Calculated properties

Task: estimate the LAK on r2SCAN geometries result for an H atom (neighbours Ga at 1.60 Å (which has 4 O), In at 2.20 Å (4 O); nearest O at 2.34 and 2.46 Å) at an O vacancy holding one H (charge -1; as H on metal; the missing O was bonded to 3 In and 1 Ga; nearest metals Ga at 2.0 Å, In at 2.3 Å, In at 2.3 Å, In at 2.4 Å and Ga at 2.8 Å) in a-In–Ga–Zn–O with cation ratio In:Ga:Zn = 2:3:1 (remark: such values missed their lab check, which had only other elements; a learned potential made the glass; it may ionize in a larger cell; metals trap two of the electrons, and in HSE06 such forms are almost never as stable as charge +1; includes a lasting rearrangement of the glass).
Answer: ²H quadrupole coupling C_Q (eQV_zz/h) 0.063 MHz and asymmetry parameter η of the electric field gradient tensor 0.33